Simulation summary

Within binary-encounter-Bethe (BEB) theory on G0W0 levels//ωB97X-D3(BJ), gaseous Mo(NtBu)2Me (name: bis(tert-butylimido)(methyl)molybdenum) (remark: not checked against measurements) is found to have an electron-impact ionization rate constant (Maxwellian EEDF, Te = 2 eV) of 1.4e-15 m³/s, an electron-impact ionization rate constant (Maxwellian EEDF, Te = 3 eV) of 9.5e-15 m³/s, an electron-impact ionization rate constant (Maxwellian EEDF, Te = 5 eV) of 5.6e-14 m³/s and an electron-impact ionization rate constant (Maxwellian EEDF, Te = 10 eV) of 2.8e-13 m³/s. gaseous B(NMe2) (name: (dimethylamido)boron) was studied in binary-encounter-Bethe (BEB) theory on G0W0 levels//ωB97X-D3(BJ) (remark: not checked against measurements), where its electron-impact ionization rate constant (Maxwellian EEDF, Te = 2 eV) equals 4.1e-16 m³/s, its electron-impact ionization rate constant (Maxwellian EEDF, Te = 3 eV) equals 2.7e-15 m³/s, its electron-impact ionization rate constant (Maxwellian EEDF, Te = 5 eV) equals 1.5e-14 m³/s and its electron-impact ionization rate constant (Maxwellian EEDF, Te = 10 eV) equals 7.3e-14 m³/s. Within binary-encounter-Bethe (BEB) theory on G0W0 levels//ωB97X-D3(BJ), gaseous AlH2(OEt) (name: ethoxodihydridoaluminium) (remark: not checked against measurements) is found to have an electron-impact ionization rate constant (Maxwellian EEDF, Te = 2 eV) of 2e-16 m³/s, an electron-impact ionization rate constant (Maxwellian EEDF, Te = 3 eV) of 1.9e-15 m³/s, an electron-impact ionization rate constant (Maxwellian EEDF, Te = 5 eV) of 1.4e-14 m³/s and an electron-impact ionization rate constant (Maxwellian EEDF, Te = 10 eV) of 7.6e-14 m³/s. gaseous SiF2(NCO) (name: difluoro(isocyanato)silicon) was studied in binary-encounter-Bethe (BEB) theory on G0W0 levels//ωB97X-D3(BJ) (remark: not checked against measurements), where its electron-impact ionization rate constant (Maxwellian EEDF, Te = 2 eV) equals 9.1e-17 m³/s, its electron-impact ionization rate constant (Maxwellian EEDF, Te = 3 eV) equals 8.9e-16 m³/s, its electron-impact ionization rate constant (Maxwellian EEDF, Te = 5 eV) equals 7.2e-15 m³/s and its electron-impact ionization rate constant (Maxwellian EEDF, Te = 10 eV) equals 4.6e-14 m³/s.